Compound, Case, Functional, Remark, Result
an O vacancy with added NH near the interface of amorphous SiO2 on amorphous InGaZnO4 (model 2), 1.3 Å into the amorphous InGaZnO4 from interface 2, HSE06 hybrid DFT, one site in one model; the glass itself may hold the carrier; the passivant doesn't stay bonded at the defect; the defect moves or rebonds away from this site; includes a wider rearrangement of the stack; an unsure charge correction; this method missed its lab check, +5/0 trap level above the valence band edge of amorphous InGaZnO4 2.15 eV
zinc on the aluminum site near the interface of a-Al2O3 on a-InGaZnO4, "z = 4.9 Å into a-Al2O3 (z = 0 at interface 2), bonding neighbors: 5 O", HISS, one site in one model; involves a charge at which the stack's own anions bond to each other; the same calculation in HSE06 missed its lab check, +1/0 trap level above the valence band edge of amorphous InGaZnO4 1.49 eV